Calculated properties

O6RuSrTe (P312), uniaxial strain ∥ [0001]: -0.8% | r2SCAN | net moment 0.22 μB/atom
Mn2C (Pnnm) | HSE06 (remark: doubtful) | net moment 2.01 μB/atom